First-principles data

r²SCAN run on cobalt disilicide (Fm-3m, #225), added Ge atom, on a Co site, having kicked out the Co atom (remark: probably only metastable against splitting into two defects) finished: distance from the Ge defect atom to the nearest Co site of the perfect lattice = 0.06 angstrom